Within PBEsol on r2SCAN+rVV10 geometries, an m-HfO2 (-111) slab in vacuum (P21/c, 6 cation layers) (with 2 H2O taken up on each face, doped with 2 N for O and 1 O vacancy per 44 Å² cell, dopants in the outermost cation layer) (remark: not checked against measurements; sensitive to the arrangement of H) is found to have a doping-induced change in the vacuum level difference (dopant-side surface minus opposite surface) of -0.77 eV.
Within r2SCAN+rVV10, an m-HfO2 (-111) slab in vacuum (P21/c, 6 cation layers) (with 2 H2O taken up on each face, doped with 2 Al for Hf and 1 O vacancy per 44 Å² cell, dopants in the second cation layer) (remark: not checked against measurements; sensitive to the arrangement of H) is found to have a doping-induced change in the vacuum level difference (dopant-side surface minus opposite surface) of -0.39 eV.
an m-Hf0.5Zr0.5O2 (-111) slab in vacuum (P21/c, 6 cation layers) (Hf and Zr in alternate planes, with 2 H2O taken up on each face, doped with 2 N for O and 1 O vacancy per 44 Å² cell, dopants in the second cation layer at the face with the higher vacuum level before doping) was studied in r2SCAN+rVV10 (remark: not checked against measurements; sensitive to the arrangement of H), where its change in vacuum level difference upon doping (initially higher-E_vac face minus initially lower-E_vac face) equals 0.21 eV.
an m-Hf0.5Zr0.5O2 (-111) slab in vacuum (P21/c, 6 cation layers) (Hf and Zr in alternate planes, with 2 H2O taken up on each face, doped with 2 Gd for Hf and 1 O vacancy per 44 Å² cell, dopants in the middle layers) was studied in LDA on r2SCAN+rVV10 geometries (remark: not checked against measurements; sensitive to the arrangement of H; its sign can depend on which middle layer the dopants took), where its change in vacuum level difference upon doping (initially higher-E_vac face minus initially lower-E_vac face) equals 0.42 eV.
an m-Hf0.5Zr0.5O2 (-111) slab in vacuum (P21/c, 6 cation layers) (Hf and Zr in alternate planes, with 2 H2O taken up on each face, doped with 1 Sr for Hf and 1 O vacancy per 44 Å² cell, dopants in the outermost cation layer at the face with the higher vacuum level before doping) was studied in r2SCAN+rVV10 (remark: not checked against measurements; sensitive to the arrangement of H), where its change in vacuum level difference upon doping (initially higher-E_vac face minus initially lower-E_vac face) equals -0.76 eV.
the 7-cation-layer free-standing (0001) slab of hexagonal wurtzite ZnO (P63mc) (2×2 cell, with 2 × (OH⁻ added on the positive face and H⁺ added on the negative face), doped with 1 Ca for Zn per 36 Å² cell, dopants in the outermost cation layer at the polarization's negative face) was studied in r2SCAN on r2SCAN+rVV10 geometries (remark: not checked against measurements; sensitive to the arrangement of H), where its ΔE_vac(doped) − ΔE_vac(undoped) with ΔE_vac taken as positive minus negative polar face equals 0.04 eV.
Within r2SCAN+rVV10, a slab model of the orthorhombic Pca21 ZrO2 (001) surface (free-standing, 6 cation layers) (polar axis c, 1×2 cell, with 2 × (OH⁻ added on the positive face and H⁺ added on the negative face), doped with 1 Ta for Zr and 1 N for O per 53 Å² cell, dopants in the middle layers) (remark: not checked against measurements; sensitive to the arrangement of H; its sign can depend on which middle layer the dopants took) is found to have a ΔE_vac(doped) − ΔE_vac(undoped) with ΔE_vac taken as positive minus negative polar face of -0.08 eV.
Within LDA on r2SCAN+rVV10 geometries, an m-HfO2 (-111) slab in vacuum (P21/c, 6 cation layers) (with 2 H2O taken up on each face, doped with 1 Si for Hf per 44 Å² cell, dopants in the outermost cation layer) (remark: not checked against measurements; includes a lasting rearrangement of the host; sensitive to the arrangement of H) is found to have a doping-induced change in the vacuum level difference (dopant-side surface minus opposite surface) of 0.79 eV.